We ran SevenNet-l3i5 (machine-learned potential) on Ti6ZrN7 (C2/m) and found that its formation energy is -1.74 eV/atom.
We ran PET-OMat-S (machine-learned potential) on Al2InNSb2 (I-4m2) and found that its formation energy is -0.05 eV/atom.
We ran PBEsol on Sn2Ni3Pd3 (Pmm2) and found that its formation energy is -0.32 eV/atom.
We ran LDA on B4N3P (Imm2) (remark: doubtful: it includes the strain energy of another functional's geometry) and found that its formation energy is -0.72 eV/atom.
When Ga2ZnS4 (Aem2) is calculated with PBE+D4, the formation energy is -0.87 eV/atom.
When Pb7La3 (Cmmm) is calculated with PBE (remark: doubtful: it includes the strain energy of another functional's geometry), the formation energy is -0.46 eV/atom.
We ran PBEsol on CdMgLi4O4 (C2/m) and found that its formation energy is -1.82 eV/atom.
When Ga2AlAs2Sb (I-4m2) is calculated with r2SCAN (remark: doubtful: it includes the strain energy of another functional's geometry), the formation energy is -0.41 eV/atom.
We ran LDA on NbZrO4 (P-4m2) and found that its formation energy is -3.32 eV/atom.
We ran LDA on AlGaInAs3 (P3m1) and found that its formation energy is -0.32 eV/atom.
When WC-type ZrTe is calculated with PBEsol, the formation energy is -1.01 eV/atom.
When ordered GaTe0.75S0.25 (P3m1) is calculated with PBE+D3, the formation energy is -0.41 eV/atom.
We ran PBEsol on Sr2NbTiO6 (P4/mmm) (remark: doubtful: it includes the strain energy of another functional's geometry) and found that its formation energy is -3.11 eV/atom.
When ordered HgS0.5Se0.5 (P3m1) is calculated with PBEsol, the formation energy is -0.18 eV/atom.
We ran PET-OMat-S (machine-learned potential) on In4PAs2Sb (Amm2) and found that its formation energy is -0.17 eV/atom.
When LuY (P-6m2) is calculated with PBEsol, the formation energy is 0.01 eV/atom.
We ran AM05 on Ta2PSbS2 (Cm) and found that its formation energy is -0.65 eV/atom.
We ran PBEsol on HfVCN (P4/mmm) and found that its formation energy is -1.01 eV/atom.
We ran optB88-vdW on Hf2SrBaO6 (Fm-3m) and found that its formation energy is -3.79 eV/atom.
We ran PBE on TaNbCo6 (P4/mmm) and found that its formation energy is -0.21 eV/atom.
When CsRbGe2Br6 (Pm) is calculated with LDA, the formation energy is -1.34 eV/atom.
We ran PBE+D3(BJ) on SnHfSSe3 (P3m1) and found that its formation energy is -0.93 eV/atom.
We ran PBE+U on Fe8ZnCo3O16 (P-4m2) and found that its formation energy is -1.66 eV/atom.
We ran MACE-MPA-0 (machine-learned potential) on Nb3SrS6 (R3m) and found that its formation energy is -0.96 eV/atom.